Calculated properties

At the DFT-PBEsol level, Ti2ZnGe3(0 1 0) (space group #38) (slab thickness = 7.3 Å) (remark: doubtful: the cells may differ in a second way, such as a distortion that only some of them made, so their differences needn't come from the stated change) shows a specific surface energy of 2.03 J m⁻².
According to DFT-r2SCAN, the (10-11) surface of ScCo6Ge4Si2 (space group P6/mmm) (7.4 Å film) has a specific surface energy of 1.86 J m⁻².